First-principles data

RPBE run on Au (Fm-3m), Ga migration by the vacancy mechanism, path: the lowest for long-range travel, on Au's site, paired with a vacancy of Au finished: barrier height for migration = 0.31 eV